First-principles data

A Ga atom (bonded to 4 O; 3.65 Å from the defect) at interstitial H (charge +1; as a hydroxyl; nearest metals Ga at 2.4 Å, Ga at 2.6 Å, In at 2.7 Å, Ga at 2.9 Å and Ga at 3.6 Å) in amorphous In-Ga oxide (In:Ga = 1:5) was studied in HSE06 on r²SCAN geometries (remark: such values missed their lab check; a learned potential made the glass), where its NQCC C_Q for Ga-71 equals 18.1 MHz.

Within HSE06 on r²SCAN geometries, a Ga atom (bonded to 4 O; 2.15 Å from the defect) at an O vacancy (charge +2; the missing O was bonded to 1 Ga and 2 Zn; nearest metals Zn at 1.9 Å, Ga at 2.1 Å, Zn at 2.6 Å, Zn at 2.8 Å and Zn at 3.3 Å) in amorphous InGaZnO4 (a-InGaZnO4) (remark: such values missed their lab check; a learned potential made the glass) is found to have a NQCC C_Q for Ga-71 of 36.5 MHz.

Within LAK on r²SCAN geometries, a Ga atom (bonded to 3 O; to 4 O without the defect; 1.26 Å from the defect) at an O vacancy holding one H (charge -1; as H on metal; the missing O was bonded to 2 Ga and 2 Zn; nearest metals Ga at 1.3 Å, Zn at 1.8 Å, Zn at 2.0 Å, Zn at 3.1 Å and Ga at 3.6 Å) in amorphous 1:3:6 indium-gallium-zinc oxide (remark: such values missed their lab check; a learned potential made the glass; metals trap two of the electrons, and in HSE06 such forms are almost never as stable as charge +1; includes a lasting rearrangement of the glass) is found to have a NQCC C_Q for Ga-71 of -32.1 MHz.

A Ga atom (bonded to 4 O; 2.55 Å from the defect) at interstitial H (charge +1; as a hydroxyl; nearest metals Ga at 2.6 Å, In at 2.6 Å, Ga at 2.7 Å, In at 2.8 Å and In at 3.0 Å) in amorphous 2:3:1 indium-gallium-zinc oxide was studied in LAK on r²SCAN geometries (remark: such values missed their lab check; a learned potential made the glass), where its NQCC C_Q for Ga-71 equals -25.0 MHz.

Within HSE06 on r²SCAN geometries, a Ga atom (bonded to 4 O at 1.79 to 1.87 Å) in amorphous 1:3:2 indium-gallium-zinc oxide (non-defective cell, melt-quench realization 2) (remark: such values missed their lab check; a learned potential made the glass) is found to have a NQCC C_Q for Ga-71 of 15.8 MHz.

A Ga atom (bonded to 4 O at 1.82 to 1.90 Å) (the higher in coupling of 2 such) in amorphous In-Ga oxide (In:Ga = 1:2) (defect-free, quenched sample 2) was studied in DFT-r2SCAN (remark: such values missed their lab check; a learned potential made the glass), where its NQCC C_Q for Ga-71 equals -13.0 MHz and its quadrupolar asymmetry equals 0.84.

Within LAK on r²SCAN geometries, a Ga atom (bonded to 5 O at 1.84 to 2.14 Å) in amorphous In-Ga-Zn oxide (In:Ga:Zn = 1:2:1) (defect-free, quenched sample 1) (remark: such values missed their lab check; a learned potential made the glass) is found to have a NQCC C_Q for Ga-71 of 15.3 MHz.

Within HSE06 on r²SCAN geometries, a Ga atom (with a share of the trapped electrons; neighbours O at 1.88, 1.92 and 1.94 Å; nearest metal In at 2.62 Å; 2.08 Å from the defect) at an O vacancy holding one H (charge -1; as H on metal; the missing O was bonded to 2 In, 1 Ga and 1 Zn; nearest metals Ga at 2.1 Å, In at 2.1 Å, Zn at 2.4 Å, In at 2.5 Å and In at 3.6 Å) in amorphous 3:2:1 indium-gallium-zinc oxide (remark: such values missed their lab check; a learned potential made the glass; metals trap two of the electrons, and in HSE06 such forms are almost never as stable as charge +1; includes a lasting rearrangement of the glass) is found to have a NQCC C_Q for Ga-71 of 47.0 MHz and a quadrupolar asymmetry of 0.30.

A Ga atom (bonded to 5 O at 1.87 to 1.99 Å) in amorphous InGaO_x (In/Ga = 1/1) (non-defective cell, melt-quench realization 3) was studied in DFT-r2SCAN (remark: such values missed their lab check; a learned potential made the glass), where its NQCC C_Q for Ga-71 equals 11.1 MHz and its quadrupolar asymmetry equals 0.46.

A Ga atom (bonded to 5 O; 3.43 Å from the defect) at an O vacancy (charge 0; the missing O was bonded to 3 In and 1 Zn; nearest metals In at 1.9 Å, In at 2.2 Å, Zn at 2.3 Å, In at 2.3 Å and Zn at 3.2 Å) in amorphous 4:2:3 indium-gallium-zinc oxide was studied in LAK on r²SCAN geometries (remark: such values missed their lab check; a learned potential made the glass; it may ionize in a larger cell), where its NQCC C_Q for Ga-71 equals 11.8 MHz.

Within HSE06 on r²SCAN geometries, a Ga atom (bonded to 4 O; 3.78 Å from the defect) at an O vacancy holding one H (charge +1; as H on metal; the missing O was bonded to 2 Ga and 2 Zn; nearest metals Ga at 1.8 Å, Zn at 2.1 Å, Ga at 2.4 Å, Zn at 2.6 Å and Ga at 3.4 Å) in amorphous Ga-Zn oxide (Ga:Zn = 2:1) (remark: such values missed their lab check; a learned potential made the glass) is found to have a NQCC C_Q for Ga-71 of 29.4 MHz.

Within r²SCAN with semicore states, a Ga atom (bonded to 4 O at 1.78 to 1.87 Å) in amorphous Ga2O3 (defect-free, quenched sample 4) (remark: such values missed their lab check; a learned potential made the glass) is found to have a NQCC C_Q for Ga-71 of -20.8 MHz.

A Ga atom (bonded to 4 O; 3.88 Å from the defect) at an O vacancy (charge +2; the missing O was bonded to 3 In and 1 Ga; nearest metals Ga at 2.2 Å, In at 2.3 Å, In at 2.4 Å, In at 2.5 Å and Zn at 3.2 Å) in amorphous 3:1:2 indium-gallium-zinc oxide was studied in LAK on r²SCAN geometries (remark: such values missed their lab check; a learned potential made the glass), where its NQCC C_Q for Ga-71 equals 22.4 MHz.

A Ga atom (bonded to 4 O; 3.14 Å from the defect) at interstitial H (charge -1; as H on metal; nearest metals In at 1.8 Å, Ga at 1.8 Å, In at 3.1 Å, Ga at 3.1 Å and In at 3.4 Å) in amorphous 3:1:1 indium-gallium-zinc oxide was studied in LAK on r²SCAN geometries (remark: such values missed their lab check; a learned potential made the glass; usually not the lowest form at this charge; the sign means little, as η is near 1), where its NQCC C_Q for Ga-71 equals -8.9 MHz.

Within DFT-r2SCAN, a Ga atom (bonded to 6 O; 3.81 Å from the defect) at interstitial H (charge -1; as H on metal; nearest metals Ga at 1.7 Å, Zn at 1.8 Å, Zn at 2.7 Å, Ga at 3.0 Å and Ga at 3.1 Å) in amorphous 2:2:1 indium-gallium-zinc oxide (remark: such values missed their lab check; a learned potential made the glass; usually not the lowest form at this charge) is found to have a NQCC C_Q for Ga-71 of -5.6 MHz and a quadrupolar asymmetry of 0.43.

Within LAK on r²SCAN geometries, a Ga atom (bonded to 5 O; 2.78 Å from the defect) at an O vacancy holding two H (charge 0; as two H on metals; the missing O was bonded to 3 Ga; nearest metals Ga at 1.8 Å, Ga at 2.0 Å, Ga at 2.4 Å, Ga at 2.8 Å and Zn at 3.2 Å) in amorphous In-Ga-Zn oxide (In:Ga:Zn = 1:4:1) (remark: such values missed their lab check; a learned potential made the glass; the sign means little, as η is near 1) is found to have a NQCC C_Q for Ga-71 of 9.4 MHz.